First-principles data

crystal & symmetry & functional & centre of the most intense infrared absorption band [cm⁻¹] & maximum IR mode intensity [km/mol] & total IR intensity [km/mol] & maximum polar LO phonon wavenumber [cm⁻¹] \\
\hline
BSe & P$\bar{3}$m1 & r2SCAN+rVV10 and r2SCAN & 547 & 239 & 241 & 606 \\
Ag$_2$BaMgO$_8$V$_2$ & P$\bar{3}$ & r2SCAN & 782 & 4600 & 9605 & 930 \\